Formula  Space group  Case  Theory  Remark  Result
a-HfO₂ (6.7 OH/nm²)  -  H2O adsorbed on a full inhibitor layer of butylamine (bound by BuNH2 + OH* → C4H10N* + H2O; 4.2 per nm²), 1.19 nm² cell, gas at 10 Pa  transition-state theory on HSE06-D3(BJ)//r2SCAN+rVV10  r2SCAN+rVV10 missed its lab check on layers' densities and losses; one patch of a glass that a learned potential made  log10 of the equilibrium fractional coverage by the intact molecule, ignoring reactions (250 °C) -5.2
single Re atom on freestanding monolayer h-BN with one N vacancy  -  -  r2SCAN+rVV10  this method missed its lab check  energy relative to bulk Re (at its deepest site) 2.41 eV; energy relative to bulk Re (at the transition state for passing through) 6.14 eV; energy relative to an adatom on the pristine sheet (at its deepest site) -5.33 eV; energy relative to an adatom on the pristine sheet (at the transition state for passing through) -1.60 eV
the reaction Ta(N(CH3)2)5(g) + 2 SiH4(g) → TaSi2(s) + 5 CH3NCH2(g) + 13/2 H2(g)  -  -  ωB97M(2) with measured sublimation enthalpies and rev-vdW-DF2's formation energy of the solid  the same calculation in ωB97M-V missed its lab check  reaction enthalpy at 298 K 4.93 eV
Ga/Ta co-doped orthorhombic Pbcn HfO₂ with 12.5% Ga and 12.5% Ta on the cation sites  -  stress-free, one quasi-random Hf24Ga4Ta4O64 cell  r2SCAN+rVV10  not checked against measurements  shortest edge of the pseudocubic cell 4.842 Å; middle edge of the pseudocubic cell 5.137 Å; longest edge of the pseudocubic cell 5.673 Å
alpha-quartz SiO2  P3221  C on Si's site next to interstitial K, charge 0, C1 symmetry, local vibrational mode: the highest of 3, mainly a stretch of O-C  r²SCAN  its lab check passed, but had no case like this  isotope shift of the harmonic wavenumber (¹³C in place of ¹²C at the defect's C) -21.1 cm-1; isotope shift of the harmonic wavenumber (¹⁸O in place of ¹⁶O at an O 1.32 Å from the defect's C) -31.9 cm-1
gas-phase dissociative electron attachment e⁻ + RuCpH(CO)2 → RuCp(CO)2⁻ + H  -  -  ωB97M-V//ωB97X-D3(BJ)  not checked against measurements  thermochemical threshold energy at 0 K 1.44 eV
gas-phase reaction SeMe2 + H2O → SeMe(OH) + CH4  -  -  transition-state theory on r2SCAN-D4//PBE0-D3(BJ)  not checked against measurements; the barrier from the reactants' complex may be much higher  log10 of the rate per molecule in s⁻¹ under 100 Pa of the co-reactant (200 °C) -32.2; log10 of the rate per molecule in s⁻¹ under 100 Pa of the co-reactant (300 °C) -26.0; log10 of the rate per molecule in s⁻¹ under 100 Pa of the co-reactant (400 °C) -21.6
H interstitial in amorphous In-Ga-Zn-O (In:Ga:Zn = 3:1:1)  -  charge 0, with H bonded to In at 1.91 Å, Ga at 1.95 Å, and 1.99 Å from the nearest O  r²SCAN  a learned potential made the glass  Bader charge of H -0.20 e